| compound | case | functional | remark | Ru 3d5/2 binding energy (referenced to the Fermi level, calibrated to one measured line) [eV] | Ru 3d5/2 CLS relative to the substrate component [eV] | initial-state Ru 3d5/2 chemical shift referenced to the substrate signal [eV] | final-state term of ΔEB(Ru 3d5/2) relative to the substrate peak [eV] |
|---|---|---|---|---|---|---|---|
| Ru(0001) surface with a monolayer of hydrogen adsorbed at fcc hollow sites | surface Ru atom (bonded to H and 12 Ru; 2.1 Å below the adsorbate-free surface's top heavy atom; one of 3 alike) beside intact adsorbed SiH2(NHtBu)2, adsorbate coverage of 0.63 per nm² | r²SCAN ΔSCF on r²SCAN+rVV10 geometries | its lab check passed, but had no case like this; at best metastable, as a reacted form is lower | 280.02 | 0.02 | 0.06 | -0.04 |